Calculated properties

16-formula-unit rock-salt MgO supercell with 1 Al_Mg and 1 Li_Mg, lowest-energy config. found, stress = 0, SG I4/mmm, pseudocubic a ≤ b ≤ c
functional: LDA
remark: the same calculation in PBEsol on the r2SCAN+rVV10 structure missed its lab check
electronic dielectric constant along a: 3.11
optical dielectric constant along the b axis: 3.11
electronic (ion-clamped) permittivity along c: 3.11

CaTiO3 perovskite (2 Nd_Ca + 1 Ca vacancy per 8 f.u.), minimum-energy configuration among those tried, full stress relaxation, space group 25, pseudocubic axes a ≤ b ≤ c
functional: LDA
remark: the same calculation in PBEsol on the r2SCAN+rVV10 structure missed its lab check
electronic dielectric constant along a: 6.01
optical dielectric constant along the b axis: 6.26
electronic (ion-clamped) permittivity along c: 5.90

SrTiO3 (perovskite, 8 f.u. cell, 2 Ba in place of Sr, 2 Hf in place of Ti), Cc structure, single quasi-random supercell, no applied stress, pseudo-cubic axes a, b, c from shortest to longest
functional: PBEsol on r2SCAN+rVV10 geometries
remark: this method missed its lab check
electronic dielectric constant along a: 5.59
optical dielectric constant along the b axis: 5.59
electronic (ion-clamped) permittivity along c: 5.34

perovskite BaZrO3 with 1 Zn for Zr and 2 Ta for Zr in 8 formula units, lowest arrangement found, stress-free, space group P4/m, pseudocubic axes a ≤ b ≤ c
functional: GGA-PBEsol
remark: the same calculation in PBEsol on the r2SCAN+rVV10 structure missed its lab check
electronic dielectric constant along a: 4.99
optical dielectric constant along the b axis: 4.97
electronic (ion-clamped) permittivity along c: 4.97

perovskite-type BaTiO3 in which carbon replaces 1 of the titanium atoms in 8 formula units, unstressed R3m structure, pseudo-cubic axes ordered a ≤ b ≤ c
functional: LDA
remark: the same calculation in PBEsol on the r2SCAN+rVV10 structure missed its lab check; functionals give different forms of the perovskite cell
electronic dielectric constant along a: 5.60
optical dielectric constant along the b axis: 5.60
electronic (ion-clamped) permittivity along c: 5.60

16-formula-unit rock-salt MgO supercell with 2 Ti_Mg and 4 Li_Mg, lowest-energy config. found, stress = 0, SG C2/m, pseudocubic a ≤ b ≤ c
functional: GGA-PBEsol
remark: the same calculation in PBEsol on the r2SCAN+rVV10 structure missed its lab check
electronic dielectric constant along a: 3.70
optical dielectric constant along the b axis: 3.70
electronic (ion-clamped) permittivity along c: 3.73

perovskite-type BaZrO3 in which cerium replaces 1 of the zirconium atoms in 8 formula units, unstressed R-3 structure, pseudo-cubic axes ordered a ≤ b ≤ c
functional: GGA-PBEsol
remark: the same calculation in PBEsol on the r2SCAN+rVV10 structure missed its lab check
electronic dielectric constant along a: 5.02
optical dielectric constant along the b axis: 5.02
electronic (ion-clamped) permittivity along c: 5.02

defective CaTiO3 in the perovskite structure with 1 O vacancy and 2 Ca-site Na per 8 f.u., most favorable arrangement found, cell and ions relaxed, space group P1, referred to pseudo-cubic axes a ≤ b ≤ c
functional: GGA-PBEsol
remark: the same calculation in PBEsol on the r2SCAN+rVV10 structure missed its lab check
electronic dielectric constant along a: 5.89
optical dielectric constant along the b axis: 5.73
electronic (ion-clamped) permittivity along c: 5.61

Be-alloyed rock-salt ZnO containing 1 Be in place of Zn per 16 formula units, unstressed R3m structure, pseudo-cubic axes ordered a ≤ b ≤ c
functional: PBEsol on r2SCAN+rVV10 geometries
remark: this method missed its lab check
electronic dielectric constant along a: 5.22
optical dielectric constant along the b axis: 5.22
electronic (ion-clamped) permittivity along c: 5.22

Sr/Ta co-substituted rutile TiO2 (1 Sr and 2 Ta per 16 f.u., each replacing one Ti), space group P1, lowest-energy configuration sampled, fully relaxed at zero pressure, a ≤ b in the parent rutile frame
functional: PBEsol on r2SCAN+rVV10 geometries
remark: this method missed its lab check; the rutile cell can't hold a distortion that may lower it
electronic dielectric constant along a: 6.67
optical dielectric constant along the b axis: 6.69
electronic (ion-clamped) permittivity along c: 7.70

rock-salt CaO with 1 Mg for Ca in 16 formula units, stress-free, space group Im-3m, pseudocubic axes a ≤ b ≤ c
functional: LDA
remark: the same calculation in PBEsol on the r2SCAN+rVV10 structure missed its lab check
electronic dielectric constant along a: 3.86
optical dielectric constant along the b axis: 3.86
electronic (ion-clamped) permittivity along c: 3.86

SrZrO3 (perovskite, 8 f.u. cell, 1 Mg in place of Zr, 2 La in place of Sr), most favorable arrangement found, cell and ions relaxed, space group P1, referred to pseudo-cubic axes a ≤ b ≤ c
functional: PBEsol on r2SCAN+rVV10 geometries
remark: this method missed its lab check
electronic dielectric constant along a: 4.63
optical dielectric constant along the b axis: 4.68
electronic (ion-clamped) permittivity along c: 4.69